Calculated properties

We ran r²SCAN+rVV10 on CuSe2(010) on RbO(011) (remark: this method failed a lab check: work of separation) and found that its separation work is 0.541 J/m^2.